DFT results

Within hybrid DFT (HSE06), Cu₂ZnIn₂S₅ (space group Cm) is found to have a calculated direct band gap of 1.16 eV and a calculated Eg (with SOC) of 1.15 eV.
SrYAuTe₃ (space group Pnma) was studied in r²SCAN+rVV10, where its Vzz at the Sr nucleus equals 1.21 ×10²¹ V/m², its strontium electric field gradient (EFG) asymmetry parameter equals 0.88, its magnitude of CQ(Sr) equals 8.92 MHz, its max. NQR freq. (Sr) equals 1.39 MHz, its Vzz at the Y nucleus equals 1.98 ×10²¹ V/m² and its yttrium electric field gradient (EFG) asymmetry parameter equals 0.49.
NbRhAuZn (space group P4mm) was studied in DFT (r2SCAN), where its volume-specific absorption cross-section σ_abs/V of a small sphere in H₂O (400–700 nm) equals 15 μm²/μm³ and its volume-specific absorption cross-section σ_abs/V of a small sphere in H₂O (700–1350 nm) equals 3.8 μm²/μm³.
La₄Ge₂SeS (space group P2/m) was studied in r²SCAN+rVV10, where its C46 equals 19.1 GPa.
Within DFT (r2SCAN), NaAlSbH (space group R3̄m) is found to have a mean atomic volume of 22.2 Å^3/atom.
Pd₆Zn₅In (space group Cmmm) was studied in DFT (r2SCAN), where its mean Bader basin volume V_Bader of Pd equals 17.0 Å3, its mean Bader basin volume V_Bader of Zn equals 11.5 Å3 and its mean Bader basin volume V_Bader of In equals 15.0 Å3.
Hf₂TiNi₄Sb₄ (space group I4̄2m) was studied in hybrid DFT (HSE06), where its calculated band gap equals 0.72 eV.
Within r²SCAN+rVV10, C7H14Ag2N4S2 (space group P-1) is found to have a DOS effective mass m*_DOS (holes) of 5.7 m₀, a valence band effective density of states Nv at 300 K of 3.4e+20 per cm³ and an energy offset between the first and second valence bands of 0.20 eV.
The 99Ru Mössbauer spectrum of ScRuGa3 (space group Pm-3m) was studied in DFT (r2SCAN), where its chemical isomer shift of Ru relative to ruthenium metal equals -0.39 mm/s, its e²qQ for Ru equals 0.13 mm/s, its Vzz at the Ru nucleus equals 1.70 ×10²¹ V/m² and its ruthenium electric field gradient (EFG) asymmetry parameter equals 0.00.
Within DFT (r2SCAN), K₅Li₂NdF₁₀ (space group Pnma) is found to have an electron effective mass along a of 0.57 m₀, an effective electron mass in the b direction of 0.61 m₀ and a c-axis electron effective mass of 0.61 m₀.
TmCrTeO₆ (space group P3̄1c) was studied in r²SCAN+U, where its 5p-projected electron count per Te site in the occupied bands equals 1.2, its barycentre of the filled part of the Te 5p band referenced to the valence band edge Ev equals -6.20 eV, its 2p-projected electron count per O site in the occupied bands equals 5.0 and its barycentre of the filled part of the O 2p band referenced to the valence band edge Ev equals -3.28 eV.
Within DFT (r2SCAN), Zr₂Ni₂Zn₃ (space group C2/m) is found to have a Drude plasma frequency of 3.95 eV, a root-mean-square Fermi velocity of 4.27 ×10⁵ m/s, a ρλ of 14.3 ×10⁻¹⁶ Ω m², an ωp,min of 2.76 eV, a maximum plasma frequency of 4.70 eV and a ρλ product along the best axis of 10.8 ×10⁻¹⁶ Ω m².
Cs₂SrPu₂O₇ (space group I4/mmm) was studied in DFT (r2SCAN), where its E_f equals -2.81 eV/atom.
C₁₀H₉ClN₂O₄ (space group P2₁) was studied in r²SCAN+rVV10 shifted to the HSE06 gap, where its E_onset (direct absorption, α = 1/μm) equals 3.26 eV, its calculated absorption onset energy minus bandgap equals 0.01 eV, its E_onset (direct absorption, α = 10/μm) equals 4.16 eV, its direct absorption coefficient at 589 nm equals 0.00 per μm and its ideal solar conversion efficiency of a 0.5 micron thick PV cell without phonon-assisted absorption equals 1.9 %.
Pd₅AuAl₃ (space group P6₃/mcm) was studied in DFT (r2SCAN), where its Pd 4d PDOS at EF (states/eV/Pd atom) equals 0.22, its Au 5d PDOS at EF (states/eV/Au atom) equals 0.12 and its Al 3p PDOS at EF (states/eV/Al atom) equals 0.37.
Within r²SCAN+rVV10, CsCo₂Se₃ (space group Cmcm) is found to have a density of states at the Fermi energy of 0.19 per eV per atom.
Ca₂Co₃Ir₂B₄ (space group Fmmm) was studied in DFT (r2SCAN), where its 3d-projected electron count per Co site in the occupied bands equals 7.9, its normalized first moment of the occupied Co 3d projected density of states about EF equals -1.85 eV, its 5d-projected electron count per Ir site in the occupied bands equals 8.0, its normalized first moment of the occupied Ir 5d projected density of states about EF equals -3.25 eV, its 2p-projected electron count per B site in the occupied bands equals 2.7 and its normalized first moment of the occupied B 2p projected density of states about EF equals -3.63 eV.
Within DFT (r2SCAN), PbYAgS₃ (space group C2/m) is found to have a convex hull distance ΔE_hull of 23 meV per atom, a cohesive energy of the solid of 4.35 eV/atom, a crystallographic density Dx of 5.97 g/cm³ and a formation energy E_f calculated with spin–orbit coupling (SOC) of -1.198 eV/atom.
Within DFT (r2SCAN), Ni₃Te₂Se₄ (space group C2/m) is found to have a C44 of 34.1 GPa, a C55 of 44.4 GPa, a C66 of 42.0 GPa, a C15 of 13.8 GPa, a C25 of -7.6 GPa and a C35 of 5.2 GPa.
Within r²SCAN+rVV10, Yb(H2PO2)3 (space group C2/m) is found to have a shortest H–P distance of 1.40 Å, a shortest P–O distance of 1.51 Å and a shortest Yb–O distance of 2.19 Å.
Within DFT (r2SCAN), Y₂MgIrO₆ (space group R3) is found to have a Vzz at the Mg nucleus of 0.40 ×10²¹ V/m², a magnesium electric field gradient (EFG) asymmetry parameter of 0.47, a magnitude of CQ(Mg) of 1.94 MHz and a max. NQR freq. (Mg) of 0.561 MHz.
Within DFT (r2SCAN), ScZr₂FeCu₂Al₃ (space group Amm2) is found to have a shortest Cu–Al distance of 2.48 Å, a shortest Fe–Al distance of 2.57 Å, a shortest Zr–Fe distance of 2.67 Å and a shortest Sc–Fe distance of 2.69 Å.
Rb₂TeS (space group Pnma) was studied in r²SCAN+rVV10, where its E_f equals -1.08 eV/atom.
Within DFT (r2SCAN), SrMnSbF (space group P4/nmm) is found to have a net spin moment of 0.00 μB/atom.